amorphous indium zinc oxide with an atomic In:Zn ratio of 1:2, O atom (bonded to 4 Zn; 3.85 Å from the defect) at interstitial H (charge -1; as a hydroxyl; nearest metals Zn at 2.2 Å, Zn at 2.4 Å, Zn at 2.5 Å, Zn at 2.5 Å and Zn at 2.6 Å) by DFT (r2SCAN) (remark: such values missed their lab check; a learned potential made the glass; it may ionize in a larger cell; metals trap two of the electrons, and in HSE06 such forms are almost never as stable as charge +1; includes a lasting rearrangement of the glass) → electric quadrupole coupling constant C_Q of the O-17 nucleus 1.76 MHz, EFG asymmetry parameter η 0.26
amorphous indium zinc oxide with an atomic In:Zn ratio of 1:5, O atom (bonded to 1 In and 3 Zn; 3.72 Å from the defect) at interstitial H (charge +1; as a hydroxyl; nearest metals Zn at 2.4 Å, Zn at 2.4 Å, Zn at 2.5 Å, Zn at 2.8 Å and Zn at 2.8 Å) by HSE06 on r2SCAN geometries (remark: such values missed their lab check; a learned potential made the glass) → electric quadrupole coupling constant C_Q of the O-17 nucleus -1.82 MHz
monoclinic HfO2 [P21/c], F on O's site next to Ti on Hf's site, charge 0, spin 1/2, on the O site with 3 Hf at a mean 2.08 Å, about C1 symmetry, nucleus: Hf with 7 O at 2.05 to 2.26 Å, 3.57 Å from the atom with the most spin by hybrid DFT (HSE06) → site spin magnetisation (Voronoi-cell integration) 0.001 electrons, N_d↑ − N_d↓ in the atom's PAW sphere 0.001 electrons
cubic SrTiO3 (Pm-3m) with a 3.7% Y fraction on the Sr sublattice (6.2×10²⁰ cm⁻³), periodic array of neutral dopants, at the undoped r2SCAN lattice, no spin-orbit coupling by LAK on r2SCAN geometries (remark: the same calculation in HSE06 missed its lab check; forms that distort the whole host were lower) → optical mass for the same number of electrons added to the frozen bands of the undoped host 0.748 m0, unscreened plasma frequency ħω_p (rigid-band model of the undoped host, same electron density) 1.07 eV
4H-SiC [P63mc], Si on C's site next to a vacancy of C, in its lowest form at each charge by DFT (r2SCAN) (remark: not checked against measurements) → relaxation volume in charge state +1 with the Fermi level at the valence band maximum 13.6 Å3, relaxation volume for q = +1, E_F at the CBM 13.9 Å3, dE_f/dε_∥ ((001) biaxial strain, tension positive, charge state +1, E_F = E_VBM) -318 meV/%, strain derivative of the defect formation energy for uniaxial stress along [100] (tensile strain positive), charge state +1, E_F at the VBM, minimum over defect orientations -199 meV/%, formation energy change per unit tensile strain under [100] uniaxial stress, highest value over orientations, q = +1, E_F at the valence band maximum -19 meV/%
Ru(CO)5 on the Al-terminated (100) surface of RuAl precovered with 16.1 H/nm², 1.61 nm² cell by optB88-vdW//rev-vdW-DF2 (remark: the same calculation in rev-vdW-DF2 missed its lab check on clean surfaces) → adsorption energy (negative values indicate binding) -2.53 eV, ΔE_ads relative to the clean surface (positive = weaker adsorption) -0.38 eV
parallel-stacked WSi2N4 bilayer on the sliding path from AbBcBbA BcCaCcB to AbBcBbA CaAbAaC stacking, under a vertical pressure of 8 GPa, sites lettered from the bottom, anions in capitals by DFT (LDA) (remark: not checked against measurements) → 2D stiffness coefficient C11 of a single layer 579.2 N/m, 2D stiffness coefficient C12 of a single layer 169.4 N/m
O diffusion along the coincidence interface of Ir(111) with Si-terminated 3C-SiC(111), matched at 4:3 surface cells, rotated by 30°, SiC strained by 1.9% and 1.9% by RPBE (remark: the same calculation in r2SCAN missed its lab check; an idealized interface) → energy change on segregation from the lowest-energy site in bulk Ir (negative if energetically favourable) -2.37 eV
Al(dmap)Cl2 adsorbed on Al-terminated NiAl(100), dmap: 1-dimethylamino-2-propoxide by rev-vdW-DF2 → minimum Al-Al bond length between adsorbate and surface 2.56 Å, nearest-neighbour O_ads–Al_surf distance 1.87 Å, nearest-neighbour Cl_ads–Al_surf distance 2.36 Å, length of the longest C-C bond within the adsorbed species 1.53 Å, intra-adsorbate Al–O bond length 1.90 Å, intra-adsorbate C–O bond length 1.44 Å
tetragonal Nb4N3 [I4/mmm, No. 139], vacancy-mediated migration of rhenium, on Nb's site, paired with a vacancy of Nb by PBEsol on r2SCAN geometries (remark: not checked against measurements) → binding energy of the solute–vacancy pair (positive values mean binding) 0.15 eV
H_i near the interfaces of Hf0.5Zr0.5O2 with a SiO2 interlayer on Si(001), 0.7 Å into the amorphous SiO2 from interface 2, the first interface of SiO2 with Hf0.5Zr0.5O2, bonded to 1 O at charge +1, bonded to 1 Hf + 1 Zr at charge -1 by hybrid DFT (HSE06) (remark: one site in one model; the H stays a proton, with its electrons on the stack's own atoms; this method missed its lab check) → one third of the trace of the 177Hf hyperfine tensor A, atom with the most spin, charge state 0 255.3 MHz
baddeleyite (ZrO2), Ti_{Zr}-La_{Zr}, charge -2, spin 1/2, about C1 symmetry, nucleus: O with 2 Zr at 2.03 to 2.06 Å and 1 Ti at 2.10 Å, 2.1 Å from the atom with the most spin by PBEsol on HSE06 geometries → ¹⁷O Fermi contact term 2.65 MHz, electron–nuclear dipolar coupling constant T for ¹⁷O (A∥ = A_iso + 2T) -1.23 MHz, C_Q(¹⁷O) -0.44 MHz, site spin magnetisation (Voronoi-cell integration) 0.009 electrons